Simulation summary

r2SCAN meta-GGA predicts that Ti<sub>5</sub>MnRu<sub>6</sub> (space group Immm) has a bulk elastic modulus of 223 GPa.

r2SCAN meta-GGA gives YRh<sub>2</sub>Al<sub>9</sub> (space group I4<sub>1</sub>/amd) a shear modulus of 50.3 GPa, an E of 132 GPa, a Poisson's ratio of 0.31, a mass density of 4.57 g/cm3, a bulk modulus of elasticity of 119 GPa and a universal anisotropy index (5G_V/G<sub>R</sub> + K<sub>V</sub>/K<sub>R</sub> − 6) of 0.08.

r²SCAN+rVV10 predicts that NbI<sub>5</sub>Br (space group Cm) has a calculated band gap with SOC of 0.00 eV.

HSE06 hybrid DFT predicts that Zn2SnSiN4 (space group Pmn21) has a calculated minimum vertical gap between the valence and conduction bands of 2.56 eV, a calculated band gap with SOC of 2.56 eV and a calculated minimum direct band gap with spin-orbit coupling of 2.56 eV.

r2SCAN meta-GGA predicts that Ni<sub>5</sub>Pt<sub>7</sub> (space group Cmmm) has an average net Bader charge per Ni atom of 0.41 e and an average net Bader charge per Pt atom of -0.29 e.

r2SCAN meta-GGA gives ScZrIn<sub>3</sub> (space group P2<sub>1</sub>/c) a principal EFG component V<sub>zz</sub> at the Sc site of -1.28 ×10²¹ V/m², a η<sub>Q</sub>(Sc) of 0.50, a Sc quadrupolar coupling constant C<sub>Q</sub> (absolute value) of 6.81 MHz, a highest NQR transition frequency for Sc of 1.42 MHz, a principal EFG component V<sub>zz</sub> at the Zr site of 4.31 ×10²¹ V/m² and a η<sub>Q</sub>(Zr) of 0.26.

HSE06 hybrid DFT predicts that Na2Mn2Br7 (space group C2/m) has a calculated minimum vertical gap between the valence and conduction bands of 0.90 eV.

HSE06 hybrid DFT predicts that PtSeS (space group R-3m) has a calculated minimum vertical gap between the valence and conduction bands of 1.53 eV, a calculated band gap with SOC of 1.16 eV and a calculated minimum direct band gap with spin-orbit coupling of 1.55 eV.

r²SCAN+rVV10 shifted to the HSE06 gap gives Rb2GaBS4 (space group Fddd) a long-wavelength refractive index of 1.96, a high-frequency dielectric constant of 3.86, a real part of the complex refractive index at 589 nm of 2.02, a Δn (long-wavelength limit) of 0.161, a Δn at 589 nm of 0.179 and a constringence of 26.

r2SCAN meta-GGA gives Nd<sub>2</sub>Ni<sub>2</sub>Al (space group Immm) a minimum Ni–Al interatomic distance of 2.55 Å and a minimum Nd–Ni interatomic distance of 2.94 Å.

r2SCAN meta-GGA gives Hf2TiNi3PdAs4 (space group Pm) a PDOS(E<sub>F</sub>) of hafnium 5d orbitals per eV per atom of Hf of 0.18, a PDOS(E<sub>F</sub>) of titanium 3d orbitals per eV per atom of Ti of 0.33, a PDOS(E<sub>F</sub>) of nickel 3d orbitals per eV per atom of Ni of 0.13, a PDOS(E<sub>F</sub>) of palladium 4d orbitals per eV per atom of Pd of 0.068, a PDOS(E<sub>F</sub>) of arsenic 4s orbitals per eV per atom of As of 0.004 and a PDOS(E<sub>F</sub>) of arsenic 4p orbitals per eV per atom of As of 0.059.

r2SCAN meta-GGA predicts that PbCu<sub>2</sub>O<sub>2</sub> (space group C2/c) has a 46 component of the elastic stiffness tensor in Voigt notation of 1.8 GPa.

r²SCAN+rVV10 shifted to the HSE06 gap predicts that PrHoH₂Br₄ (space group P6̄m2, #187) has a long-wavelength refractive index of 2.08, a high-frequency dielectric constant of 4.34, a real part of the complex refractive index at 589 nm of 2.14, a Δn (long-wavelength limit) of 0.084, a Δn at 589 nm of 0.099 and a constringence of 25.

r2SCAN meta-GGA gives YCu4Au3O12 (space group Im-3) a Pugh ratio (K/G) of 2.02, a longitudinal wave speed c<sub>L</sub> of 6.06 km/s, a transverse speed of sound of 3.31 km/s, an average speed of sound of 3.69 km/s, a Debye temp. of 505 K and a theoretical minimum κ<sub>L</sub> of 1.5 W/(m K).

r2SCAN meta-GGA gives neodymium oxysulfide (space group P-3m1) a m*<sub>DOS</sub> (electrons) of 1.0 m₀, an electron effective density of states (Nc) at room temperature of 2.7e+19 cm⁻³, an energy difference between the first and second conduction bands of 2.07 eV, a valence-band hole effective mass of 1.3 m₀, a DOS effective mass m*<sub>DOS</sub> (holes) of 2.8 m₀ and an effective density of states at the valence band edge at room temperature of 1.2e+20 cm⁻³.

r2SCAN meta-GGA gives Nb<sub>3</sub>V<sub>8</sub>Mo (space group P3m1) a reflectance at 450 nm of 61 %, a reflectance at 550 nm of 64 %, a reflectance at 633 nm of 63 % and a reflectance at 650 nm of 63 %.